Simulation summary

At the rVV10 level, BiSb5S2Te7 (Cm) shows a lowest zone-center optical phonon frequency (negative if imaginary) of 11.94 cm⁻¹.
At the HISS level, Sr2AsCl (R-3m) shows a lowest zone-center optical phonon frequency (negative if imaginary) of 76.96 cm⁻¹.
At the PET-OMat-S (machine-learned potential) level, Ga₄Sb₃PS₄ (#8) (remark: doubtful: it relaxed to a cell whose proportions differ from the given one's by over 8%) shows a lowest zone-center optical phonon frequency (negative if imaginary) of 49.41 cm⁻¹.
At the r²SCAN level, TiCoGe (P63mc) shows a lowest zone-center optical phonon frequency (negative if imaginary) of 134.4 cm⁻¹.